First-principles data

## Cs2TcICl5 (I4mm)
r²SCAN+rVV10 results
mean Tc spin magnetic moment including the spin polarization it induces: 3 μB